DFT results

low-density amorphous InGaZnO4 (4.75 g/cm³), O atom (bonded to 2 In and 1 Ga; 3.82 Å from the defect) at interstitial H (charge +1; as a hydroxyl; nearest metals Zn at 2.4 Å, In at 2.5 Å, Zn at 2.8 Å, Zn at 2.9 Å and Ga at 3.2 Å) | LAK on r²SCAN geometries (remark: such values missed their lab check; a learned potential made the glass; includes a lasting rearrangement of the glass) | ¹⁷O quadrupolar coupling constant C_Q 4.99 MHz